GeSbSe$_3$ in P$\bar{3}$1m by HSE06+D3 => average volume per atom 25.4 Å³ per atom
RbLiMgO$_2$ in C2/m by r2SCAN => average volume per atom 13.9 Å³ per atom
scandium orthotantalate in Pbcn by r2SCAN => density 6.98 g/cm3, formation energy with respect to competing phases 84 meV/atom, cohesion energy 7.29 eV atom⁻¹
CrZr$_8$Ge$_7$O$_{32}$ in I$\bar{4}$ by HSE06 (remark: the magnetic order is undecided) => magnetic moment per atom 0.04 μB per atom
Hf$_3$BN$_2$ in P$\bar{3}$m1 by r2SCAN => shear modulus 161 GPa, Young's modulus 392 GPa
YAgSe$_2$ in P2$_1$2$_1$2$_1$ by HSE06 => enthalpy of formation -1.42 eV atom⁻¹
Ti$_2$Nb$_2$C$_3$ in C2/m, (201) facet by r2SCAN => work function Φ 3.40 eV
La$_2$MgNiO$_6$ in R$\bar{3}$ by r2SCAN+U+rVV10, without spin-orbit coupling, over all directions => average electron effective mass 1.37 mₑ
Mg$_2$In$_2$S$_5$ in P3m1 by HSE06 => calculated energy gap 1.41 eV
Mo$_2$Ga$_2$C in P6$_3$/mmc, (0001) facet, slab: large by learned potential, on a structure that it relaxed and DFT didn't => carbon adsorption energy predicted by a machine-learning interatomic potential on a structure optimised by the potential rather than by DFT 2.21 eV, oxygen adsorption energy predicted by a machine-learning interatomic potential on a structure optimised by the potential rather than by DFT -0.31 eV, MLIP-predicted adsorption energy difference (C minus O) at the MLIP-optimized geometry without DFT reoptimization 2.51 eV
Gd(CN$_2$)F in Cmcm by PBEsol, at the ground state's structure => estimated depth of the Ce³⁺ 5d level below the conduction band edge -0.05 eV
Mn23B6 in Fm-3m by r2SCAN => average volume per atom 11.2 Å³ per atom